Crystal; Space group; System; Functional; Remark; Result
Ag4CuIn; P4/mmm, no. 123; (110) surface, 6.3 Å thick layer; r2SCAN+D3(BJ); doubtful; DOS near EF (about ±0.2 eV) 0.446 states/eV per atom
MoSn2O6; P42/mnm; (001) surface, 4.9 Å film; r2SCAN; -; WF 5.39 eV
MnWN2; P6_3/mmc, no. 194; Sn substitutional on W, 1 out of 8; HSE06; doubtful: it includes the strain energy of another functional's geometry; substitutional energy 7.25 eV
MnZn2O3; Cc; -; HISS; -; "calculated largest gap near EF 2.772 eV; calculated occupied-unoccupied gap 2.772 eV; largest local magnetic moment (spin contribution) 4.244 Bohr magnetons"
anti-PbCl2-type Rb2Te; -; (010) surface, 11.0 Å thick layer; HSE06; -; "average nearest-neighbor distance 3.535 Å; distance between the top and bottom atomic planes of the slab 9.187 Å; shortest interatomic contact 3.486 Å"
Ta2Mo2CN; P-3m1; (11-20) surface, 9.3 Å film; HSE03+SOC; -; calculated electronic band gap 0.00 eV
La3HfSb5; P6_3/mcm, no. 193; Zr substitutional on La, 1 out of 12; HSE06; doubtful: it includes the strain energy of another functional's geometry; substitutional energy 2.20 eV
FePtCu2; I-4m2, no. 119; -; SevenNet-0 (machine-learned potential); -; mean atomic volume 12.9 A^3/atom
Sn3GeO4; P1, no. 1; -; r2SCAN+rVV10; -; formation energy from the elements -1.40 eV atom⁻¹
Ta2W5MoN8; P1, no. 1; neutral W vacancy defect (site 2 of 5), 32-atom supercell, referenced to the pure elements; r2SCAN; -; formation enthalpy -2.10 eV
ZnSnSbBi; R3m, no. 160; (11-20) surface, 4.5 Å thick layer; PBEsol; -; VBM depth below vacuum 4.64 eV
ZnHfO3; R-3, no. 148; -; HSE06; doubtful; hole effective mass (harmonic mean over directions) 1.509 m0
Nb8V2Mo; C2/m; (100) surface, 7.5 Å film; r2SCAN+SOC; -; WF 3.99 eV
AgCu5; P4/mmm; (110) surface, 7.5 Å film; r2SCAN; -; WF 4.51 eV
GaO; Immm, no. 71; -; r2SCAN; -; mean atomic volume 13.5 A^3/atom
MoW5Ir4Ni2; Cm, no. 8; -; HSE06; doubtful: it includes the strain energy of another functional's geometry; energy of mixing ΔE_mix (reference states: Mo3Ir2Ni and W3Ir2Ni, both in space group P-6m2) 0.853 meV per atom
AlAs; P4_2/mnm, no. 136; Si substitutional on As, 1 out of 16; PBEsol; -; substitutional energy 2.05 eV
CaMnSb2; P4/nmm, no. 129; neutral Mn on the Sb site (4-fold site), 32-site supercell; TASK; "not the ground state; doubtful"; "DOS near EF (about ±0.4 eV) 0.258 states/eV per atom; total spin magnetic moment of the cell 40.42 Bohr magnetons"
K2H2MnOF5; P21/m; -; r2SCAN; not the ground state; largest local magnetic moment (spin contribution) 3.426 Bohr magnetons
PtIn2; Fm-3m, no. 225; As substitutional on Pt, 1 out of 8; HSE06; -; DOS near EF (about ±0.4 eV) 0.273 states/eV per atom
Ag2SnBiTe4; P2/m, no. 10; W substitutional on Bi, 1 out of 4; r2SCAN; doubtful: a missing or small moment may come from starting with too little spin, or none; substitutional energy 2.15 eV
Hg3ZnSe4; I-42m, no. 121; (100) surface, 12.0 Å thick layer; HSE06; -; calculated Eg^dir 1.373 eV
NbWIrO9; P3, no. 143; neutral interstitial H atom, 36-site supercell; LDA; -; DOS near EF (about ±0.4 eV) 0.334 states/eV per atom
Hf2Au3Cu; -; thin (110)-oriented layer, slab thickness of about 7 Å; PBEsol; -; "cell length a 4.902 Å; lattice parameter b 8.593 Å; average nearest-neighbor distance 2.770 Å; thickness excluding van der Waals radii 4.998 Å"
pyrite-type GeN2; Pa-3, no. 205; -; rev-vdW-DF2; -; mean atomic volume 8.9 A^3/atom
CuCo3Al2; P4/mmm, no. 123; -; PET-OMat-S (machine-learned potential); -; "modulus of rigidity (Hill average) 93.08 GPa; Young's modulus (Voigt–Reuss–Hill average) 236.5 GPa; elastic stiffness constant C11 236.8 GPa; elastic stiffness constant C12 141.4 GPa; elastic stiffness constant C13 135.2 GPa; elastic stiffness constant C33 249.5 GPa"
NbRuNiAl; F-43m, no. 216; (110) surface, 6.4 Å thick layer; HISS; -; DOS near EF (about ±0.2 eV) 0.381 states/eV per atom
Ta4Nb2C3; P3m1, no. 156; P substitutional on C (site 1 of 3), 1 out of 12; MS-B86bl; doubtful: it includes the strain energy of another functional's geometry; substitutional energy 2.08 eV
LaPd2GaGe; P4/nmm, no. 129; (100) surface, 4.3 Å thick layer; r2SCAN; -; WF 3.78 eV
Al2VO5; Cmcm, no. 63; (001) surface, 14.3 Å thick layer; HSE06; doubtful; CBM depth below vacuum 5.65 eV
sillimanite (Al2SiO5); Pnma, no. 62; C substitutional on O (next to 1 Al and 1 Si), 1 out of 20; LDA; -; "total spin magnetic moment of the cell 2 Bohr magnetons; largest local magnetic moment (spin contribution) 0.810 Bohr magnetons"
Hf3NbS8; P-3m1, no. 164; P substitutional on S (site 3 of 4), 1 out of 24; r2SCAN; -; DOS near EF (about ±0.4 eV) 0.318 states/eV per atom